Computed values

At the SevenNet-0 (machine-learned potential) level, a 2D slab of MoO2 (in-plane ε_xx = ε_yy = +2%) shows an E(ε) − E(0) of 4.695 meV atom⁻¹ and a mean normal membrane stress (tension positive) of 1.253 N/m.

According to PBEsol, monoclinic Ti2GeO6 (C2) (remark: doubtful) has a reciprocal of the direction-averaged inverse hole effective mass of 2.748 mₑ.